| Formula | Theory | Cobalt phonon band centre [cm⁻¹] | Sulfur phonon band centre [cm⁻¹] | Oxygen phonon band centre [cm⁻¹] |
|---|---|---|---|---|
| beta-CoSO4 | r²SCAN+U | 190 | 691 | 525 |